Computed values

1. Mg6HfS8 (Fm-3m), (311) surface: DFT-r2SCAN surface formation energy 0.82 J/m2
2. antiperovskite Ca3TlN(211): r²SCAN+rVV10 surface formation energy 1.01 J/m2